At the PBE0-D3(BJ)//ωB97X-D3(BJ) level, the gas-phase ion-pair formation e⁻ + ZnHMe → ZnMe⁺ + H⁻ + e⁻ (remark: not checked against measurements) shows a thermochemical threshold energy at 0 K of 9.95 eV.

At the r2SCAN-D4//ωB97X-D3(BJ) level, the gas-phase dissociative ionization e⁻ + Hf(NH2)(NMe2)2 → Hf(NH2)(NMe2)⁺ + NMe2 + 2 e⁻ (remark: not checked against measurements) shows a thermochemical threshold energy at 0 K of 9.69 eV.

According to PBE0-D3(BJ)//ωB97X-D3(BJ), the gas-phase dissociative ionization e⁻ + IrFCl2 → IrFCl⁺ + Cl + 2 e⁻ (remark: not checked against measurements) has a thermochemical threshold energy at 0 K of 12.64 eV.

According to PBE0-D3(BJ)//ωB97X-D3(BJ), the gas-phase ion-pair formation e⁻ + Ti(OMe)3(SMe) → Ti(OMe)2(SMe)⁺ + OCH3⁻ + e⁻ (remark: not checked against measurements) has a thermochemical threshold energy at 0 K of 9.25 eV.

According to B2GP-PLYP-D3(BJ)//ωB97X-D3(BJ), the gas-phase dissociative ionization e⁻ + MoO2Cl(OMe) → MoO2(OMe)⁺ + Cl + 2 e⁻ (remark: not checked against measurements) has a thermochemical threshold energy at 0 K of 12.74 eV.

According to B2GP-PLYP-D3(BJ)//ωB97X-D3(BJ), the gas-phase dissociative electron attachment e⁻ + InMeEt → InMe + C2H5⁻ (remark: not checked against measurements) has a thermochemical threshold energy at 0 K of 1.16 eV.

According to ωB97M-V//ωB97X-D3(BJ), the gas-phase dissociative electron attachment e⁻ + SiH3(OPh) → SiH3 + OPh⁻ (remark: not checked against measurements) has a thermochemical threshold energy at 0 K of 1.76 eV.

According to r2SCAN-D4//ωB97X-D3(BJ), the gas-phase ion-pair formation e⁻ + WF5(OiPr) → WF5⁻ + OiPr⁺ (rearranged) + e⁻ (remark: not checked against measurements) has a thermochemical threshold energy at 0 K of 7.78 eV.

At the B2GP-PLYP-D3(BJ)//ωB97X-D3(BJ) level, the SbH(NCO) + H⁺ + 2e⁻ channel in the electron ionization of gas-phase SbH2(NCO) (remark: not checked against measurements) shows a thermochemical threshold energy at 0 K of 16.19 eV.

According to B2GP-PLYP-D3(BJ)//ωB97X-D3(BJ), the BCl2⁻ + SiH3 channel of dissociative attachment to B(SiH3)Cl2 in the gas phase (remark: not checked against measurements) has a thermochemical threshold energy at 0 K of 2.39 eV.

At the ωB97M-V//ωB97X-D3(BJ) level, the SiCl2(OH) + Cl⁺ + 2e⁻ channel in the electron ionization of gas-phase SiCl3(OH) (remark: not checked against measurements) shows a thermochemical threshold energy at 0 K of 17.85 eV.

At the r2SCAN-D4//ωB97X-D3(BJ) level, the La(OH)2⁺ + OH⁻ channel in the electron-impact ion-pair dissociation of gas-phase La(OH)3 (remark: not checked against measurements) shows a thermochemical threshold energy at 0 K of 8.35 eV.

According to CCSD(T)//ωB97X-D3(BJ), the gas-phase dissociative ionization e⁻ + GeH(NMe2) → Ge(NMe2)⁺ + H + 2 e⁻ (remark: not checked against measurements) has a thermochemical threshold energy at 0 K of 9.41 eV.

At the r2SCAN-D4//ωB97X-D3(BJ) level, the gas-phase dissociative electron attachment e⁻ + InCl2(OEt) → InCl(OEt)⁻ + Cl (remark: not checked against measurements) shows a thermochemical threshold energy at 0 K of 0.78 eV.

According to ωB97M-V//ωB97X-D3(BJ), the gas-phase dissociative ionization e⁻ + MgMe(OH) → Mg(OH) + CH3⁺ + 2 e⁻ (remark: not checked against measurements) has a thermochemical threshold energy at 0 K of 12.58 eV.

According to ωB97M-V//ωB97X-D3(BJ), the gas-phase dissociative ionization e⁻ + SiHFBr2 → SiHBr2⁺ + F + 2 e⁻ (remark: not checked against measurements) has a thermochemical threshold energy at 0 K of 14.07 eV.